Simulation summary

According to r²SCAN, an O atom (bonded to 2 In and 2 Ga; to 2 In and 1 Ga without the defect; 2.24 Å from the defect) at an O vacancy (charge 0; the missing O was bonded to 2 Ga and 1 Zn; nearest metals Ga at 1.6 Å, Zn at 1.6 Å, Ga at 1.7 Å, Zn at 3.1 Å and In at 3.3 Å) in amorphous InGaZnO4 (remark: such values missed their lab check; a learned potential made the glass) has a quadrupole coupling C_Q of ¹⁷O of 3.67 MHz and a field-gradient asymmetry η of 0.23.